Simulation summary

Task: estimate the r2SCAN+rVV10 result for the reaction Mo(NMe2)4 → C8H23MoN4* + H* (by C-H scission; Mo(NMe2)4 = tetrakis(dimethylamido)molybdenum) at a full inhibitor layer of bis(dimethylamino)dimethylsilane (bound by SiMe2(NMe2)2 → SiC6H17N2* + ½ H2; 2.0 per nm²) on bare Mo(110) (1.54 nm² cell) (remark: the inhibitors move aside, over an unknown barrier).
Answer: QTAIM charge of the reacting Mo atom at the transition state 0.15 e, QTAIM charge of the reacting C atom at the transition state 0.37 e and QTAIM charge of the reacting H atom at the transition state -0.32 e